With TASK, we obtain for Mg substituting for Ga near the interface of Al₂O₃ on GaN(0001) (3.5 Å from the Al₂O₃/Ga-face GaN(0001) interface (interface 1), on the GaN side) (remark: one site in one model; one charge is only metastable; involves a charge at which the stack's own anions bond to each other; the same calculation in HSE06 missed its lab check) a (+1/0) charge transition level above the VBM of GaN of -0.58 eV and a (+1/-1) charge transition level above the VBM of GaN of -0.37 eV. With TASK, we obtain for V_Ga near the interface of SiO₂ on the polar faces of GaN (3.3 Å from the SiO₂/Ga-face GaN(0001) interface (interface 1), on the GaN side) (remark: one site in one model; the defect moves or rebonds away from this site; the same calculation in HSE06 missed its lab check) a (+3/+2) charge transition level above the VBM of GaN of 0.80 eV, a (+3/0) charge transition level above the VBM of GaN of 0.27 eV and a (+2/0) charge transition level above the VBM of GaN of 0.00 eV.